Formula	Symmetry	Case	Theory	Remark	Isotropic component of the ¹⁷⁷Hf hyperfine tensor [MHz]	Dipolar ¹⁷⁷Hf hyperfine coupling constant T (A∥ = a_iso + 2T) [MHz]
orthorhombic HfO₂ (hafnium dioxide)	Pca2₁	Si-for-Hf substitution neighboring a Si-for-Hf substitution, charge +1, spin 1/2, about C1 symmetry, nucleus: Hf with 7 O at 2.03 to 2.29 Å, 3.71 Å from the atom with the most spin	HSE06	a lower, rearranged state exists; the electron may be partly the host's own; the isotropic part lacks core polarization	-4.25	-0.12